compound	symmetry	case	theory	result
Cr4Al	R-3m	temperature: 300	r2SCAN	τ_4ph⁻¹/τ_tot⁻¹ for heat-carrying modes (r2SCAN-BTE, T = 300 K) 5.0 %; Λ50 at 300 K (phonon BTE, r2SCAN) 72.0 nm
CsNaGd2S4	No. 166	temperature: 300	r2SCAN+rVV10	τ_4ph⁻¹/τ_tot⁻¹ for heat-carrying modes (r2SCAN-BTE, T = 300 K) 10.6 %; Λ50 at 300 K (phonon BTE, r2SCAN) 20.3 nm
Ho3O3(AsO4)	No. 12	temperature: 300	r2SCAN	τ_4ph⁻¹/τ_tot⁻¹ for heat-carrying modes (r2SCAN-BTE, T = 300 K) 4.9 %; Λ50 at 300 K (phonon BTE, r2SCAN) 62.5 nm
TlAg2InO4	No. 164	temperature: 300, grain: 50	r2SCAN	τ_4ph⁻¹/τ_tot⁻¹ for heat-carrying modes (r2SCAN-BTE, T = 300 K) 19.4 %; Λ50 at 300 K (phonon BTE, r2SCAN) 64.1 nm; proportion of κ_lat remaining with grain-boundary scattering in 50 nm grains at 300 K (r²SCAN meta-GGA) 51 %
GaV(BO3)2	No. 148	temperature: 300	r2SCAN	τ_4ph⁻¹/τ_tot⁻¹ for heat-carrying modes (r2SCAN-BTE, T = 300 K) 2.8 %; Λ50 at 300 K (phonon BTE, r2SCAN) 47.6 nm
TlAg2Ga3Al4Se12	No. 4	temperature: 300	r2SCAN	τ_4ph⁻¹/τ_tot⁻¹ for heat-carrying modes (r2SCAN-BTE, T = 300 K) 14.0 %; Λ50 at 300 K (phonon BTE, r2SCAN) 51.0 nm
Sr3CaCo4N4	No. 47	temperature: 300	r2SCAN	τ_4ph⁻¹/τ_tot⁻¹ for heat-carrying modes (r2SCAN-BTE, T = 300 K) 12.8 %; Λ50 at 300 K (phonon BTE, r2SCAN) 39.4 nm
La3Ga3Cr2O12	No. 230	temperature: 300	r2SCAN	τ_4ph⁻¹/τ_tot⁻¹ for heat-carrying modes (r2SCAN-BTE, T = 300 K) 2.8 %
orthorhombic KAlO2	-	temperature: 300	r2SCAN+rVV10	τ_4ph⁻¹/τ_tot⁻¹ for heat-carrying modes (r2SCAN-BTE, T = 300 K) 21.0 %; Λ50 at 300 K (phonon BTE, r2SCAN) 1.7 nm
Sr2MgNiMn4O12	No. 12	temperature: 300	r2SCAN	τ_4ph⁻¹/τ_tot⁻¹ for heat-carrying modes (r2SCAN-BTE, T = 300 K) 4.2 %; Λ50 at 300 K (phonon BTE, r2SCAN) 25.9 nm
CoIr2Se4	Fd-3m	temperature: 300	r2SCAN	τ_4ph⁻¹/τ_tot⁻¹ for heat-carrying modes (r2SCAN-BTE, T = 300 K) 4.0 %; Λ50 at 300 K (phonon BTE, r2SCAN) 155.4 nm
Zr6Ta2O17	No. 46	temperature: 300	r2SCAN	τ_4ph⁻¹/τ_tot⁻¹ for heat-carrying modes (r2SCAN-BTE, T = 300 K) 5.0 %; Λ50 at 300 K (phonon BTE, r2SCAN) 12.9 nm
TiTaRu4AlSi	No. 123	temperature: 300	r2SCAN	τ_4ph⁻¹/τ_tot⁻¹ for heat-carrying modes (r2SCAN-BTE, T = 300 K) 2.8 %; Λ50 at 300 K (phonon BTE, r2SCAN) 39.6 nm
VO(SO4)	P21/c	temperature: 300	r2SCAN	τ_4ph⁻¹/τ_tot⁻¹ for heat-carrying modes (r2SCAN-BTE, T = 300 K) 12.7 %; Λ50 at 300 K (phonon BTE, r2SCAN) 39.8 nm
YTa7O19	No. 188	temperature: 300	r2SCAN	τ_4ph⁻¹/τ_tot⁻¹ for heat-carrying modes (r2SCAN-BTE, T = 300 K) 18.8 %; Λ50 at 300 K (phonon BTE, r2SCAN) 11.9 nm
Sr2PbZr3O9	No. 62	temperature: 300	r2SCAN	τ_4ph⁻¹/τ_tot⁻¹ for heat-carrying modes (r2SCAN-BTE, T = 300 K) 8.2 %; Λ50 at 300 K (phonon BTE, r2SCAN) 12.8 nm
A-site-ordered spinel CuInCr4S8	-	temperature: 300	r2SCAN	τ_4ph⁻¹/τ_tot⁻¹ for heat-carrying modes (r2SCAN-BTE, T = 300 K) 6.1 %; Λ50 at 300 K (phonon BTE, r2SCAN) 127.3 nm
Ag2Sn2Ge3P6	No. 121	temperature: 300	r2SCAN+rVV10	τ_4ph⁻¹/τ_tot⁻¹ for heat-carrying modes (r2SCAN-BTE, T = 300 K) 9.6 %; Λ50 at 300 K (phonon BTE, r2SCAN) 38.5 nm
NaMnAs	No. 129	temperature: 300	r2SCAN	τ_4ph⁻¹/τ_tot⁻¹ for heat-carrying modes (r2SCAN-BTE, T = 300 K) 11.9 %; Λ50 at 300 K (phonon BTE, r2SCAN) 19.1 nm
MgBeMn2Ga3AlMo3O16	No. 156	temperature: 300	r2SCAN	τ_4ph⁻¹/τ_tot⁻¹ for heat-carrying modes (r2SCAN-BTE, T = 300 K) 4.0 %; Λ50 at 300 K (phonon BTE, r2SCAN) 104.8 nm
Al2SnSi2O8	No. 15	temperature: 300	r2SCAN	τ_4ph⁻¹/τ_tot⁻¹ for heat-carrying modes (r2SCAN-BTE, T = 300 K) 15.8 %; Λ50 at 300 K (phonon BTE, r2SCAN) 14.9 nm
SnAs	P63/mmc	temperature: 300	r2SCAN+rVV10	τ_4ph⁻¹/τ_tot⁻¹ for heat-carrying modes (r2SCAN-BTE, T = 300 K) 14.2 %; Λ50 at 300 K (phonon BTE, r2SCAN) 154.6 nm; isotope effect P = κ_pure/κ_nat − 1 on the lattice thermal conductivity at 300 K in vdW-corrected r2SCAN 6.2 %
MnGe2O6	No. 136	temperature: 300, grain: 20	r2SCAN	τ_4ph⁻¹/τ_tot⁻¹ for heat-carrying modes (r2SCAN-BTE, T = 300 K) 2.6 %; Λ50 at 300 K (phonon BTE, r2SCAN) 88.0 nm
BaMnO3	P63cm	temperature: 300	r2SCAN	τ_4ph⁻¹/τ_tot⁻¹ for heat-carrying modes (r2SCAN-BTE, T = 300 K) 13.9 %; Λ50 at 300 K (phonon BTE, r2SCAN) 24.7 nm